Within r2SCAN+rVV10, the (10-2) surface of Bi₃SbS₆ in P2₁/m, No. 11 is found to have a surface energy of 0.30 J/m2.
Within r2SCAN+rVV10, the (331) surface of Heusler ScAu₂In is found to have a surface energy of 1.36 J/m2.
Within r²SCAN, the (102) surface of Zr2Ta3Si4 in P21/c is found to have a surface energy of 2.35 J/m2.
The (02-21) surface of Ca2Pd3Cu in R-3m was studied in r2SCAN+rVV10, where its surface energy equals 1.41 J/m2.
Within r²SCAN, the (10-11) surface of SnV6O12 in R-3 is found to have a surface energy of 0.92 J/m2.
Within r2SCAN+rVV10, the (01-12) surface of shandite Co₃InSnS₂ (no spin) (remark: may be polar) is found to have a surface energy of 1.42 J/m2.
The (11-20) surface of LaNi₂Ga₃ in P6/mmm, No. 191 (no spin) was studied in r²SCAN, where its surface energy equals 1.29 J/m2.
The (10-11) surface of Ni₂Si₃ in P6₃/mmc, No. 194 (no spin) was studied in r²SCAN, where its surface energy equals 1.76 J/m2.